Simulation summary

formula; case; method; remark; log10(kd/s⁻¹) for desorption at 200 °C; log10(kd/s⁻¹) for desorption at 300 °C; log10(kd/s⁻¹) for desorption at 400 °C
Al(N(CH3)2)2(dmap) adsorbed on Al-terminated Ni2Al3(10-11); dmap: 1-dimethylamino-2-propoxide; detailed balance with unit sticking on r2SCAN+rVV10//rev-vdW-DF2; the same calculation in rev-vdW-DF2 missed its lab check on binding energies; -12.5; -6.8; -2.8
CH3CHO on η2-CuAl(001) with mixed Al/Cu termination (cell axes ordered b < c < a); -; detailed balance with unit sticking on r2SCAN+rVV10//rev-vdW-DF2; the same calculation in rev-vdW-DF2 missed its lab check on binding energies; -2.5; 1.0; 3.4
RuCl2(CO)3 adsorbate on the Al/Ru-terminated RuAl(110) facet; -; detailed balance with unit sticking on rev-vdW-DF2; this method missed its lab check on binding energies; -32.5; -23.4; -17.1
AlCp adsorbed on Al/Cu-terminated θ-CuAl2(101); -; detailed balance with unit sticking on optB88-vdW//rev-vdW-DF2; the same calculation in rev-vdW-DF2 missed its lab check on binding energies; 0.0; 2.7; 4.6
atomic Br adsorbed on Al-terminated D023-ZrAl3(110); -; detailed balance with unit sticking on r2SCAN+rVV10//rev-vdW-DF2; the same calculation in rev-vdW-DF2 missed its lab check on binding energies; -25.1; -18.3; -13.5
C2H2 adsorbed on Rh(100); -; detailed balance with unit sticking on r2SCAN+rVV10//rev-vdW-DF2; the same calculation in rev-vdW-DF2 missed its lab check on binding energies; -21.6; -14.9; -10.2